Simulation summary

compound	space group	case	theory	remark	result
a-Ga-Zn-O (cation ratio Ga:Zn = 1:2)	-	O atom (bonded to 1 Ga and 3 Zn; to 1 Ga and 2 Zn without the defect; 3.34 Å from the defect) at interstitial H (charge +1; as a hydroxyl; nearest metals Zn at 2.3 Å, Zn at 2.4 Å, Ga at 2.6 Å, Zn at 2.7 Å and Zn at 3.1 Å)	r²SCAN	such values missed their lab check; a learned potential made the glass; includes a lasting rearrangement of the glass	electric quadrupole coupling constant C_Q of the O-17 nucleus 4.15 MHz; η (EFG) 0.77
hydroxylated MgO(111), with 13.1 bridging OH per nm²	-	band of the rock of CH3 bonded to N (mixed with the antisymmetric N-C stretch of CH3 bonded to N; the 3rd highest in wavenumber of 3 such; 6 modes per cell) at the reacting site after the step O-H* + Hf(NMe2)4 → O-Hf(NMe2)3* + HNMe2, 0.9 nm² cell	rev-vdW-DF2	not checked against measurements; the product may have lower forms	out-of-plane IR intensity per cell 0.3 km/mol
amorphous Al2O3 with 7.2 OH groups/nm²	-	N atom (in C12H31MoN4; bonded to C and Mo; one of 2 alike) of reacted Mo(NtBu)2(NMe2)2 (turned into C12H31MoN4 (with H from the slab, on O)), surface coverage 0.45 nm⁻²	HSE06 ΔSCF on r2SCAN+rVV10 geometries	its lab check passed, but had no case like this; one small patch, and a learned potential made the glass; the surface is metastable, as it has a lower form; other products may be lower	binding energy Eb of the nitrogen 1s level with respect to the vacuum level of the surface without adsorbates (calibrated to one measured line) 402.89 eV
LaF3 (0001) surface	-	reaction La(PEt3)* + 3 F* → La vacancy + LaF3(PEt3)(g) at a top La atom (originally bonded to 9 F), 1.33 nm^2 surface supercell	RPBE//r2SCAN+rVV10	not checked against measurements	desorption energy of the etching product 2.24 eV
aqueous conversion of [Y(C2H7O7P2)(H2O)6]²⁺ (square antiprismatic, singlet, ligand bound by 2 phosphoryl O, protonated at alcohol O and phosphoryl O ×3) to [Y(C2H7O7P2)(H2O)8]²⁺ (capped square antiprismatic, singlet, ligand bound by 1 phosphoryl O, protonated at alcohol O and phosphoryl O ×3)	-	balanced by liquid water; ligand, in any protonation state: 1-hydroxyethane-1,1-diphosphonate	ωB97M-V/SMD//B3LYP-D4 with no outer waters	not checked against measurements	ΔG⦵ at 25 °C 29.0 kJ mol⁻¹
amorphous In-Ga oxide (In:Ga = 1:1)	-	O atom (bonded to 1 In and 2 Ga; 3.72 Å from the defect) at an O vacancy (charge +2; the missing O was bonded to 1 In and 2 Ga; nearest metals Ga at 2.2 Å, Ga at 2.3 Å, In at 2.5 Å, Ga at 2.8 Å and Ga at 3.6 Å)	r²SCAN	such values missed their lab check; a learned potential made the glass	electric quadrupole coupling constant C_Q of the O-17 nucleus 4.45 MHz; η (EFG) 0.44
hexagonal La2O3	-	Y–Sr defect pair (Y_La–Sr_La), charge 0, spin 1/2, about C1 symmetry, nucleus: La with 7 O at 2.32 to 2.79 Å, 4.77 Å from the atom with the most spin	r2SCAN on HSE06 geometries	a lower, rearranged state exists	local spin population from Voronoi analysis 0.002 electrons
atomic H adsorbed on Rh(211) precovered with 2.2 (MeCp) per nm²	-	cell cross-section 1.78 nm^2	rev-vdW-DF2	this method missed its lab check on clean surfaces	formation energy E_f with respect to gaseous H2 -0.49 eV
SiHCl2 adsorbed on Si-terminated PtSi(011) (axes b < a < c) precovered with 15.8 Si per nm²	-	1.58 nm² cell	rev-vdW-DF2	this method missed its lab check on clean surfaces; the surface itself rearranges; the layer rearranges into a higher form than its reference, and a lower one may exist; the search may have missed a lower arrangement of the layer	formation energy relative to HCl(g), SiH4(g) and H2(g) -2.49 eV; ΔΔE_ads vs. clean surface (positive = weaker binding) 0.14 eV
cubic In2O3	-	vacancy–N defect pair (v_In–N_O), In site surrounded by 6 O atoms averaging 2.19 Å away, m_tot(q = +3) = 1 μB, m_tot(q = +2) = 0 μB	HISS	it has rearranged away from the named sites; one charge is never the lowest (negative U); the same atoms are lower as another defect; such barriers missed their lab check, and real ones can be far lower	classical electron capture barrier at charge +3 from the configuration coordinate diagram 0.46 eV; Eb (Marcus), electron capture, q = +3 0.48 eV
hydroxylated α-cristobalite SiO2(101) with 4.9 single silanols per nm²	-	reaction O-MoCl4* + H2O2 → O-MoCl3(OOH)* + HCl (co-reactant's ligand exchange; following O-H* + MoCl5 → O-MoCl4* + HCl; the grafted Mo is bonded to one O of the surface), periodic surface cell, 1.63 nm²	r2SCAN+rVV10	the saddle may be that of another motion	lower limit of the transition-state imaginary frequency 260 cm-1
a-In-Zn-O (cation ratio In:Zn = 1:1)	-	hydroxyl's O at interstitial H (charge +1)	HSE06 ΔSCF on r2SCAN geometries	a learned potential made the glass; without the cell's charged background, about 0.2 eV higher per unit of positive charge; some sites aren't minima in HSE06; some sites include a lasting rearrangement of the glass	average O 1s chemical shift from the mean oxygen binding energy in the defect-free film (28 sites) 1.53 eV; O 1s chemical shift with respect to the average O 1s binding energy in the defect-free film, lowest of 28 sites 0.64 eV; O 1s core-level binding energy shift relative to the O average in the defect-free film (maximum over 28 sites) 2.20 eV; average O 1s BE shift for the 9 sites with 2 In and 1 Zn nearest neighbors (vs. the O mean in the defect-free film) 1.36 eV; O 1s BE shift vs. the defect-free film's O mean (average of the 8 sites with 3 In as bonded neighbors) 1.58 eV; average O 1s BE shift for the 6 sites with 1 In and 2 Zn nearest neighbors (vs. the O mean in the defect-free film) 1.82 eV
interstitial H in amorphous In-Al-Zn oxide (In:Al:Zn = 3:1:2)	-	mean over sites, Fermi level at the conduction band minimum, against ½H2	DD-PBE0	a learned potential made the glass; not checked against measurements; some of its traps are shallow in r2SCAN, and may ionise in a larger cell	ΔEf (charge -1) 0.11 eV
Ge4SeS3	P-1	Li on Ge's site, an ordered alloy, on the 2i site with 3 S neighbours at a mean 2.44 Å, with the pure elements as reservoirs	HSE06	not checked against measurements	midgap formation energy -1.98 eV; equilibrium charge state for a mid-gap Fermi level -1 e; formation energy at the VBM for charge state -1 -1.16 eV
ferroelectric orthorhombic HfO2	-	Ti–Al defect pair (Ti_Hf–Al_Hf), ground-state structure at each charge state q	r²SCAN	the pair may not be bound; the supercell may bias an open shell's anisotropy; not checked against measurements	sensitivity of the defect formation energy to biaxial tensile strain in the (001) plane, charge state -3, electron chemical potential at the VBM -58 meV/%; formation energy change per unit tensile strain under [100] uniaxial stress, q = -3, EF at the valence band maximum 1 meV/%
Ir(111)/Pca2_1-Hf0.5Zr0.5O2(111)/Ir(111) junction in short circuit	-	6 cation planes thick, ordered alloy, fcc Ir strained to fit the film, abrupt single-domain model, polarization counted from cubic fluorite, with 1/2 N added for each outermost cation at its top interface, polarized toward the top interface, planes counted from the interface that the polarization points away from	r2SCAN+rVV10	not checked against measurements	average cation Bader charge in cation layer 1 2.61 e; average cation Bader charge in cation layer 2 2.67 e; average cation Bader charge in cation layer 3 2.67 e; average cation Bader charge in cation layer 4 2.67 e; average cation Bader charge in cation layer 5 2.67 e; average cation Bader charge in cation layer 6 2.60 e
HF2⁻-induced splitting of the Si–N bond of the water-solvated silicon nitride cluster Si(OH)3-NHSiH3	-	associative path, 1 extra explicit water, 1 M etchant	PBE0-D3(BJ)/SMD//B3LYP-D4	this method missed its lab check; with so few waters the separated reactants lie too high, so the etchant seems too reactive	G_rel of the product complex (25 °C, reference: infinitely separated reactants) -26.1 kJ mol⁻¹
reaction Mo(CH2CHCH2)Cp(CO)2* → Mo(CH2CHCH2)(CO)2* + (Cp)* on Mo(111)	-	-	harmonic transition-state theory on RPBE//rev-vdW-DF2	the barrier may be far too high, as the path may not begin at the reactant's lowest pose; only an estimate, as no saddle converged	base-10 logarithm of the forward reaction rate constant in s⁻¹ at 200 °C 0.4; base-10 logarithm of the forward reaction rate constant in s⁻¹ at 300 °C 2.8; base-10 logarithm of the forward reaction rate constant in s⁻¹ at 400 °C 4.5; log10 kb (s⁻¹ per site, unit coverages) at 300 °C -8.1; log₁₀ of the surface reaction probability per collision from the gas phase at 300 °C 0.0
amorphous phase of AlN	-	reaction Al-N + H2S → Al-SH + H-N of one molecule with one Al-N bond, for one 1.84 Å bond chosen for a low-energy transition state, attacked Al bonded to 4 N, leaving N bonded to 4 Al at 87°, 119° and 125° to that bond	rev-vdW-DF2 on r2SCAN+rVV10 geometries	not checked against measurements; a learned potential made the glass; other bonds change too; the search is unsure in glasses with a metal	pre-reactive complex energy relative to the separated reactants (free molecule and empty glass) 1.25 eV
diamond-cubic Ge	Fd-3m	Sb on Ge's site next to interstitial O, at the measured lattice, charge +1, atom: Ge with 1 O at 1.79 Å, 2 Ge at 2.41 to 2.42 Å and 1 Sb at 2.60 Å, 1.8 Å from the defect	r2SCAN ΔSCF	such values missed their lab check; one k-point can split like atoms by about 0.3 eV	initial-state Ge 2p binding-energy shift with respect to the pristine crystal 0.44 eV; final-state contribution to the Ge 2p core-level shift relative to the perfect crystal 0.22 eV
Hf0.5Zr0.5O2 (Pca2₁) doped with Ti at 12.5% of the cation sublattice	-	on a (111) polar-phase template at -2% epitaxial strain, in its own energetically favored orientation, one Hf14Zr14Ti4O64 quasirandom configuration	r²SCAN	not checked against measurements	relative energy (polar Pca2_1 film = 0) -0.4 meV per formula unit
SiH3N(CH3)2 on Co/Si-terminated CoSi(100) with 13.7 preadsorbed Si atoms per nm²	-	cell cross-section 1.17 nm^2	optB88-vdW//rev-vdW-DF2	the same calculation in rev-vdW-DF2 missed its lab check on clean surfaces	energy of adsorption (negative = exothermic) -1.00 eV
Si(110), with one H on each top Si atom	-	etch step (*Si)(*SiH)2SiH + H2O(g) + H2O(g) → (*SiH)2SiH(OH) + *SiH + H2O(g) (H2O breaking the Si-Si back bond, with a second H2O as the proton's relay), 1.25 nm² cell	rev-vdW-DF2//r2SCAN+rVV10	r2SCAN+rVV10 missed its lab check on barriers; a higher saddle may lie on the way; a lower path may exist; the saddle covers only a later part of the step	intrinsic activation barrier (referenced to the adsorbed reactants) 1.68 eV; transition state energy ETS referenced to the free reactants 1.19 eV
near-interface V_O plus N for SiO2 on Si(001) (interface model 3)	-	z = 1.8 Å into amorphous SiO2, with z = 0 at interface 1	HSE06	one site in one model; its depth differs with its charge	total spin moment in charge state -1 0.00 μB; d(N–Si), shortest bond of the N atom, q = -1 1.721 Å; IAO partial charge on N (charge state -1) -1.08 e